ZrCoCu2 in I4/mmm, (100) surface, 3.6 Å film
functional: PBEsol
calculated band gap: 0.00 eV

In2GaAs3 in Pm, carbon dopant on an arsenic site (site 3 of 6), 1/12 substitution
functional: OFR2
remark: doubtful: it includes the strain energy of another functional's geometry
substitution energy: 2.88 eV

ScRh2CoC in P4/mmm, Fe substituting for Co, 1 in 6
functional: HISS
density of states within about 0.4 eV of the Fermi level: 0.267 states/eV per atom
spin polarisation near the Fermi level: -48.89 %
net spin moment of the cell: 4.733 μB
largest spin moment on one atom: 2.462 μB

Sc6C2Bi3 in I4/mmm, (101) slab, t_film = 13.0 Å
functional: HSE06
calculated band gap: 0.00 eV

BaH2At in Cm, bromine dopant on an astatine site (22-fold site), 1/8 substitution
functional: HSE06
calculated widest gap near the Fermi level: 3.754 eV
calculated gap between filled and empty levels: 3.754 eV

ordered InSe0.75S0.25 in P6_3mc
functional: DD-r2SCANH
calculated widest gap near the Fermi level: 1.579 eV
calculated gap between filled and empty levels: 1.579 eV

BaMgSnAs2 in Cc, potassium dopant on a barium site, 1/6 substitution
functional: AM05
density of states within about 0.4 eV of the Fermi level: 0.135 states/eV per atom

RaAs2O6 in P-31m, (11-20) surface, 9.9 Å film
functional: HISS+SOC
calculated smallest direct gap: 5.817 eV

Ta4AlC3 MAX phase, cadmium dopant on an aluminum site, dopant: Cd, 25%
functional: HSE06
density of states within about 0.4 eV of the Fermi level: 0.236 states/eV per atom

ScInGaAlO6 in R3
functional: HSE06
calculated band gap: 4.49 eV

ordered ScSe0.5S0.5 in P6_3/mmc, (11-20) slab, t_film = 3.7 Å
functional: LDA
work function: 4.09 eV

Ba2TiSnO6 in Fm-3m, neutral copper interstitial, 30 atoms per supercell
functional: HSE03
remark: doubtful
net spin moment of the cell: 1 μB

Ta6W5Al in Immm, (001) slab, t_film = 6.8 Å
functional: PET-OMat-S (machine-learned potential)
surface energy: 2.96 J/m2

Sc3IrRh2Sn3 in P-62m, (10-10) slab, t_film = 12.8 Å
functional: PBEsol
density of states within about 0.2 eV of the Fermi level: 0.683 states/eV per atom

Pb4SnSSe4 in C2/m, (010) slab, t_film = 6.4 Å
functional: r²SCAN
mean distance to the nearest neighbour: 2.825 Å
distance between the film's outermost nuclei: 4.263 Å
shortest distance between two atoms: 2.698 Å

LaYAu4, slab cut parallel to the (101) plane, roughly 10 Å in thickness, outermost Au sites occupied by Pd
functional: r²SCAN
work function: 3.89 eV

Ba2RuO2Se2 in C2/m, arsenic dopant on a selenium site, dopant: As, 25%
functional: r²SCAN
remark: doubtful: the cells may differ in a second way, such as a distortion that only some of them made, so their differences needn't come from the stated change
mean distance from the doped site to its 2 nearest neighbours: 2.440 Å

Mn3Pt2Ni5 in Pmmm
functional: HSE03
density of states within about 0.2 eV of the Fermi level: 0.226 states/eV per atom
spin polarisation near the Fermi level: -3.44 %
largest spin moment on one atom: 4.025 μB

ordered Hf0.75Zr0.25Se1.5Te0.5 in Cm, two-dimensional crystal, 2-layer slab
functional: HISS+SOC
calculated band gap: 0.61 eV

V2TiMoO8 in Cmm2
functional: r²SCAN
volume: 10.4 Å³/atom

MgHg2Se3 in Cm
functional: r²SCAN
elastic Debye temperature: 165.6 K

FeZn2Al3Ga3 in P-62m
functional: MS-B86bl
remark: doubtful: it includes the strain energy of another functional's geometry
formation energy: -0.05 eV/atom

Rh2PdZn3 in P4/mmm, (110) slab, t_film = 8.4 Å
functional: SOGGA
work function: 4.77 eV

Ca2Sc2Sb2P in I4/mmm, (100) slab, t_film = 7.2 Å
functional: r²SCAN
surface energy: 0.71 J/m2